Calculated properties

Compound & Symmetry & Theory & Result \\
\hline
monoclinic NbHfNa$_{3}$Si$_{3}$O$_{12}$ & Cc, monoclinic & DFT-HSE06 & V/N 13 Å³ per atom \\
monoclinic SnZrO$_{4}$ & P2/c, monoclinic & r2SCAN+rVV10 & crystallographic density D$_{x}$ 6.26 g/cm^3; energy above the convex hull of competing phases 43 meV per atom; cohesion energy 6.31 eV per atom \\
beta-trigermanium tetranitride & P6$_{3}$/m, hexagonal & DFT-HSE06 & calculated bandgap energy 3.7 eV \\
orthorhombic Sn$_{2}$CuBa & Cmcm, orthorhombic & DFT (LDA) & V/N 25 Å³ per atom \\
Zn2Sn2Sb3P & C2 & strained cells' levels (r2SCAN, without spin-orbit coupling) & valence-band deformation potential 2.2 eV \\
tetragonal Pd$_{2}$Ti$_{3}$ & I4/mmm, tetragonal & DFT-r2SCAN & crystallographic density D$_{x}$ 7.50 g/cm^3; energy above the convex hull of competing phases 15 meV per atom; cohesion energy 4.93 eV per atom; N(E$_{F}$) 0.75 per eV per atom \\
LaOsGe3 & I4mm & r2SCAN, from the optical spectrum & Drude plasma energy ħω_p 3.74 eV \\
CuPt-ordered Ga2AsP & R3m & DFT-r2SCAN & magnetization M 0.0 μB/atom \\
rhombohedral Al$_{6}$Ge$_{5}$ & R$\bar{3}$c, rhombohedral & DFT-r2SCAN & bulk modulus K 74 GPa \\
trigonal Ca$_{2}$CN$_{2}$F$_{2}$ & P$\bar{3}$m1, trigonal & rev-vdW-DF2 & crystallographic density D$_{x}$ 2.66 g/cm^3; energy above the convex hull of competing phases 12 meV per atom \\
tetragonal Nb$_{5}$Si$_{2}$As & I4/mcm, tetragonal & DFT-r2SCAN & crystallographic density D$_{x}$ 7.62 g/cm^3; energy above the convex hull of competing phases -1 meV per atom; cohesion energy 6.24 eV per atom; N(E$_{F}$) 0.50 per eV per atom \\
monoclinic YRbP$_{4}$O$_{12}$ & C2/c, monoclinic & r2SCAN+rVV10 & E$_{form}$ -2.7 eV per atom \\